DFT results

At the harmonic transition-state theory on r2SCAN+rVV10//rev-vdW-DF2 level, the reaction Sc(Me-amd)2* → Sc(Me-amd)* + Me-amd* on Al/Sc-terminated Al3Sc(111) (Me-amd: N,N'-dimethylacetamidinate) (remark: the same calculation in rev-vdW-DF2 missed its lab check on barriers) shows a log10(kf/s⁻¹) at 200 °C of 0.0, a log10(kf/s⁻¹) at 300 °C of 2.1, a log10(kf/s⁻¹) at 400 °C of 3.5 and a log10 kb (s⁻¹ per site, unit coverages) at 300 °C of 7.5.
According to harmonic transition-state theory on r2SCAN+rVV10//rev-vdW-DF2, splitting of chemisorbed SiClI₃ into adsorbed SiClI₂ and an iodine adatom on Si-terminated Mo₃Si(110) (remark: the same calculation in rev-vdW-DF2 missed its lab check on barriers; the barrier may be too low, as DFT didn't follow the whole path) has a log10(kf/s⁻¹) at 200 °C of 10.6, a log10(kf/s⁻¹) at 300 °C of 11.0, a log10(kf/s⁻¹) at 400 °C of 11.2, a log10 kb (s⁻¹ per site, unit coverages) at 300 °C of 5.7 and a log10 of the reactive sticking coefficient at 300 °C of 0.0.
According to harmonic transition-state theory on optB88-vdW//rev-vdW-DF2, CHNH₂(a) → NH₂(a) + CH(a) on the molybdenum (110) surface (remark: the same calculation in rev-vdW-DF2 missed its lab check on barriers) has a log10(kf/s⁻¹) at 200 °C of 7.8, a log10(kf/s⁻¹) at 300 °C of 8.8, a log10(kf/s⁻¹) at 400 °C of 9.6 and a log10 kb (s⁻¹ per site, unit coverages) at 300 °C of -4.1.
According to harmonic transition-state theory on optB88-vdW//rev-vdW-DF2, CH₃N(C)CHC(a) → CH₃NC(a) + CHC(a) on the cobalt (0001) surface (remark: the same calculation in rev-vdW-DF2 missed its lab check on barriers) has a log10(kf/s⁻¹) at 200 °C of 1.6, a log10(kf/s⁻¹) at 300 °C of 3.6, a log10(kf/s⁻¹) at 400 °C of 5.1 and a log10 kb (s⁻¹ per site, unit coverages) at 300 °C of 1.5.
At the harmonic transition-state theory on RPBE//rev-vdW-DF2 level, CCHCO(a) → CHC(a) + CO(a) on the iridium (211) surface shows a log10(kf/s⁻¹) at 200 °C of 10.0, a log10(kf/s⁻¹) at 300 °C of 10.6, a log10(kf/s⁻¹) at 400 °C of 11.0 and a log10 kb (s⁻¹ per site, unit coverages) at 300 °C of -3.1.
According to harmonic transition-state theory on RPBE//rev-vdW-DF2, splitting of chemisorbed SiClF₂ into adsorbed SiClF and a fluorine adatom on Si-terminated MoSi₂(112) with the tetragonal structure (remark: the saddle has no imaginary mode on a rigid slab) has a log10(kf/s⁻¹) at 200 °C of 5.2, a log10(kf/s⁻¹) at 300 °C of 6.4, a log10(kf/s⁻¹) at 400 °C of 7.2 and a log10 kb (s⁻¹ per site, unit coverages) at 300 °C of 7.2.
At the harmonic transition-state theory on r2SCAN+rVV10//rev-vdW-DF2 level, the splitting of Al(CH₃)₂ClI* into Al(CH₃)ClI* and CH₃* on the Al₃Ta(110) surface with aluminum as the outermost layer (remark: the same calculation in rev-vdW-DF2 missed its lab check on barriers; the barrier may be too low, as DFT didn't follow the whole path) shows a log10(kf/s⁻¹) at 200 °C of 0.8, a log10(kf/s⁻¹) at 300 °C of 2.7, a log10(kf/s⁻¹) at 400 °C of 4.0 and a log10 kb (s⁻¹ per site, unit coverages) at 300 °C of -1.6.
According to harmonic transition-state theory on RPBE//rev-vdW-DF2, the reaction Si3H8* + Cl* → SiH3SiH2SiH2* + HCl* on Si-terminated C54-TiSi2(111) precovered with 10.3 Cl per nm² (1.36 nm² cell) (remark: the surface itself rearranges; the layer rearranges into a lower form than its reference; an adsorbed state may be short-lived; it may split as it lands; the layer has a lower arrangement that the search missed; the barrier may be too high, as the path starts above the reactants' lowest state; may include a further rebuilding of the surface) has a log10 of the site-normalized forward rate constant in s⁻¹ at unit coverages, 200 °C of -26.5, a log10 of the site-normalized forward rate constant in s⁻¹ at unit coverages, 300 °C of -20.0 and a log10 of the site-normalized forward rate constant in s⁻¹ at unit coverages, 400 °C of -15.4.
At the harmonic transition-state theory on optB88-vdW//rev-vdW-DF2 level, SiCl₃N(CH₃)₂* → N(CH₃)₂* + SiCl₃* on Si-terminated PtSi(011) (lattice parameters b < a < c) (remark: the same calculation in rev-vdW-DF2 missed its lab check on barriers) shows a log10(kf/s⁻¹) at 200 °C of 5.8, a log10(kf/s⁻¹) at 300 °C of 6.9, a log10(kf/s⁻¹) at 400 °C of 7.7, a log10 kb (s⁻¹ per site, unit coverages) at 300 °C of -4.2 and a log10 of the reactive sticking coefficient at 300 °C of -3.7.
At the harmonic transition-state theory on RPBE//rev-vdW-DF2 level, the reaction Al(C2H5)3Br* + TiBr3* → Al(C2H5)2Br* + Ti(C2H5)Br3* on Al-terminated γ-TiAl(110) (remark: may include the slab's own magnetism) shows a log10 of the site-normalized forward rate constant in s⁻¹ at unit coverages, 200 °C of 4.0, a log10 of the site-normalized forward rate constant in s⁻¹ at unit coverages, 300 °C of 5.3 and a log10 of the site-normalized forward rate constant in s⁻¹ at unit coverages, 400 °C of 6.2.
At the harmonic transition-state theory on r2SCAN+rVV10//rev-vdW-DF2 level, the reaction RuF3* → RuF2* + F* on Ru/Si-terminated CsCl-type RuSi(110) (remark: the same calculation in rev-vdW-DF2 missed its lab check on barriers) shows a log10(kf/s⁻¹) at 200 °C of 8.5, a log10(kf/s⁻¹) at 300 °C of 9.3, a log10(kf/s⁻¹) at 400 °C of 9.9 and a log10 kb (s⁻¹ per site, unit coverages) at 300 °C of 5.7.
According to harmonic transition-state theory on optB88-vdW//rev-vdW-DF2, the reaction Cu(hfac)2* + H* → Cu(hfac)* + Hhfac* on Al-terminated θ-CuAl2(001) (Hhfac: hexafluoroacetylacetone (enol), hfac: hexafluoroacetylacetonate) (remark: the same calculation in rev-vdW-DF2 missed its lab check on barriers) has a log10 of the site-normalized forward rate constant in s⁻¹ at unit coverages, 200 °C of -1.6, a log10 of the site-normalized forward rate constant in s⁻¹ at unit coverages, 300 °C of 0.9, a log10 of the site-normalized forward rate constant in s⁻¹ at unit coverages, 400 °C of 2.6 and a log10 kb (s⁻¹ per site, unit coverages) at 300 °C of -1.8.
According to harmonic transition-state theory on r2SCAN+rVV10//rev-vdW-DF2, the decomposition of chemisorbed or physisorbed N(CH₃)₂ to surface-bound CH₃NCH₂ and H on Ni/Si-terminated NiSi(111) (remark: the same calculation in rev-vdW-DF2 missed its lab check on barriers) has a log10(kf/s⁻¹) at 200 °C of 3.5, a log10(kf/s⁻¹) at 300 °C of 5.0, a log10(kf/s⁻¹) at 400 °C of 6.1 and a log10 kb (s⁻¹ per site, unit coverages) at 300 °C of -0.7.
According to harmonic transition-state theory on RPBE//rev-vdW-DF2, the reaction Al(CH3CH(CH2)CH3)2(Cp)* → Al(CH3CH(CH2)CH3)(Cp)* + CH3CH(CH2)CH3* on Al-terminated Al3Ti(110) (remark: the path may rise further; only an estimate, as no saddle converged; the reactant is unbound in this method, so this means little) has a log10(kf/s⁻¹) at 200 °C of 2.3, a log10(kf/s⁻¹) at 300 °C of 4.1 and a log10(kf/s⁻¹) at 400 °C of 5.4.
According to harmonic transition-state theory on optB88-vdW//rev-vdW-DF2, the reaction C2H5* → CH3CH* + H* on Ru(0001) (remark: the same calculation in rev-vdW-DF2 missed its lab check on barriers) has a log10(kf/s⁻¹) at 200 °C of 11.0, a log10(kf/s⁻¹) at 300 °C of 11.4, a log10(kf/s⁻¹) at 400 °C of 11.6 and a log10 kb (s⁻¹ per site, unit coverages) at 300 °C of 6.8.
At the harmonic transition-state theory on rev-vdW-DF2 level, the reaction Ta(CH3O)3N* → Ta(CH3O)3* + N* on N-terminated ε-TaN(10-11) (remark: this method missed its lab check on barriers; the saddle is mainly another motion than the bond's breaking) shows a log10(kf/s⁻¹) at 200 °C of -7.3, a log10(kf/s⁻¹) at 300 °C of -3.8, a log10(kf/s⁻¹) at 400 °C of -1.4 and a log10 kb (s⁻¹ per site, unit coverages) at 300 °C of 3.4.
According to harmonic transition-state theory on r2SCAN+rVV10//rev-vdW-DF2, the decomposition of chemisorbed or physisorbed CH₂CHCH₂ to surface-bound CH₂CHCH and H on Al/Co-terminated CoAl(110) (remark: the same calculation in rev-vdW-DF2 missed its lab check on barriers; the slab's lower magnetic state isn't used) has a log10(kf/s⁻¹) at 200 °C of 8.9, a log10(kf/s⁻¹) at 300 °C of 9.5, a log10(kf/s⁻¹) at 400 °C of 10.0 and a log10 kb (s⁻¹ per site, unit coverages) at 300 °C of 6.8.
At the harmonic transition-state theory on optB88-vdW//rev-vdW-DF2 level, the decomposition of chemisorbed or physisorbed SiH₂Cl₂ to surface-bound SiHCl₂ and H on Si/Ti-terminated Ti₅Si₃(0001) (remark: the same calculation in rev-vdW-DF2 missed its lab check on barriers; the program warned about an electronic state; the saddle has no imaginary mode on a rigid slab; it probably has a faster way to split) shows a log10(kf/s⁻¹) at 200 °C of 8.9, a log10(kf/s⁻¹) at 300 °C of 9.6, a log10(kf/s⁻¹) at 400 °C of 10.1 and a log10 kb (s⁻¹ per site, unit coverages) at 300 °C of -1.0.
At the harmonic transition-state theory on RPBE//rev-vdW-DF2 level, the reaction IrH* → Ir* + H* on Si-terminated IrSi(011) (axes b < a < c) shows a log10(kf/s⁻¹) at 200 °C of 5.4, a log10(kf/s⁻¹) at 300 °C of 6.7, a log10(kf/s⁻¹) at 400 °C of 7.6 and a log10 kb (s⁻¹ per site, unit coverages) at 300 °C of 9.0.
According to harmonic transition-state theory on rev-vdW-DF2, the reaction BO* → B* + O* on Si-terminated tetragonal WSi2(112) (remark: this method missed its lab check on barriers; the surface itself rearranges; a lower path, on which other bonds change too, may exist; the barrier may be too low, as DFT didn't follow the whole path) has a log10(kf/s⁻¹) at 200 °C of -4.5, a log10(kf/s⁻¹) at 300 °C of -1.5 and a log10(kf/s⁻¹) at 400 °C of 0.7.
At the harmonic transition-state theory on r2SCAN+rVV10//rev-vdW-DF2 level, the reaction CCCC* → 2 C2* on Si-terminated MnP-type RhSi(011) (axes b < a < c) (remark: the same calculation in rev-vdW-DF2 missed its lab check on barriers) shows a log10(kf/s⁻¹) at 200 °C of -10.7, a log10(kf/s⁻¹) at 300 °C of -6.7, a log10(kf/s⁻¹) at 400 °C of -3.8 and a log10 kb (s⁻¹ per site, unit coverages) at 300 °C of -1.3.
At the harmonic transition-state theory on RPBE//rev-vdW-DF2 level, breakdown of CHC already adsorbed on Si-terminated Mo₅Si₃(110) into CH* and adsorbed C (remark: the barrier may be far too high, as the path may not begin at the reactant's lowest pose) shows a log10(kf/s⁻¹) at 200 °C of -4.5, a log10(kf/s⁻¹) at 300 °C of -1.5, a log10(kf/s⁻¹) at 400 °C of 0.6 and a log10 kb (s⁻¹ per site, unit coverages) at 300 °C of 1.5.
At the harmonic transition-state theory on RPBE//rev-vdW-DF2 level, splitting of chemisorbed SiBr₃I into adsorbed SiBr₂I and a bromine adatom on Si-terminated TaSi₂(10-12) (remark: the reactant is unbound in this method, so this means little) shows a log10(kf/s⁻¹) at 200 °C of 7.0, a log10(kf/s⁻¹) at 300 °C of 8.0 and a log10(kf/s⁻¹) at 400 °C of 8.7.
At the harmonic transition-state theory on RPBE//rev-vdW-DF2 level, C2* decomposition to 2 C* over RhAl(110) with mixed Al–Rh termination (remark: only an estimate, as no saddle converged) shows a log10(kf/s⁻¹) at 200 °C of -19.1, a log10(kf/s⁻¹) at 300 °C of -13.5, a log10(kf/s⁻¹) at 400 °C of -9.5 and a log10 kb (s⁻¹ per site, unit coverages) at 300 °C of 5.8.
At the harmonic transition-state theory on rev-vdW-DF2 level, the reaction RhCl(PF3)2* + H* → Rh(PF3)2* + HCl* on Rh(111) (remark: this method missed its lab check on barriers; probably too high; only an estimate, as no saddle converged) shows a log10 of the site-normalized forward rate constant in s⁻¹ at unit coverages, 200 °C of -0.5, a log10 of the site-normalized forward rate constant in s⁻¹ at unit coverages, 300 °C of 2.4, a log10 of the site-normalized forward rate constant in s⁻¹ at unit coverages, 400 °C of 4.4 and a log10 kb (s⁻¹ per site, unit coverages) at 300 °C of 13.0.
According to harmonic transition-state theory on RPBE//rev-vdW-DF2, F loss from adsorbed Mo(NH₃)F to give Mo(NH₃)* and F* on β-Mo₂N(001) with Mo/N termination has a log10(kf/s⁻¹) at 200 °C of 6.8, a log10(kf/s⁻¹) at 300 °C of 7.8 and a log10(kf/s⁻¹) at 400 °C of 8.4.
At the harmonic transition-state theory on r2SCAN+rVV10//rev-vdW-DF2 level, the decomposition of chemisorbed or physisorbed AlFI to surface-bound AlF and I on Al/Ir-terminated IrAl(110) (remark: the same calculation in rev-vdW-DF2 missed its lab check on barriers; DFT didn't follow the whole path) shows a log10(kf/s⁻¹) at 200 °C of 11.2, a log10(kf/s⁻¹) at 300 °C of 11.4, a log10(kf/s⁻¹) at 400 °C of 11.5 and a log10 kb (s⁻¹ per site, unit coverages) at 300 °C of 6.4.
At the harmonic transition-state theory on optB88-vdW//rev-vdW-DF2 level, the reaction Ni(PF3)3* → Ni(PF3)2* + PF3* on Si-terminated NiSi2(111) (remark: the same calculation in rev-vdW-DF2 missed its lab check on barriers; the saddle has no imaginary mode on a rigid slab) shows a log10(kf/s⁻¹) at 200 °C of 11.4, a log10(kf/s⁻¹) at 300 °C of 11.6, a log10(kf/s⁻¹) at 400 °C of 11.8 and a log10 kb (s⁻¹ per site, unit coverages) at 300 °C of 10.4.
According to harmonic transition-state theory on r2SCAN+rVV10//rev-vdW-DF2, the surface reaction CH₃CH₂CH₂* → CH₃CHCH₂* + H* on the Ni-terminated δ-Ni₂Si(100) surface (axes b < a < c) (remark: the same calculation in rev-vdW-DF2 missed its lab check on barriers) has a log10(kf/s⁻¹) at 200 °C of 12.8, a log10(kf/s⁻¹) at 300 °C of 12.9, a log10(kf/s⁻¹) at 400 °C of 13.0 and a log10 kb (s⁻¹ per site, unit coverages) at 300 °C of 9.3.
According to harmonic transition-state theory on r2SCAN+rVV10//rev-vdW-DF2, the reaction RuF5* → RuF4* + F* on Al-terminated RuAl(100) (remark: the same calculation in rev-vdW-DF2 missed its lab check on barriers; it probably has a faster way to split) has a log10(kf/s⁻¹) at 200 °C of 6.1, a log10(kf/s⁻¹) at 300 °C of 7.4, a log10(kf/s⁻¹) at 400 °C of 8.3, a log10 kb (s⁻¹ per site, unit coverages) at 300 °C of -8.9 and a log10 of the reactive sticking coefficient at 300 °C of 0.0.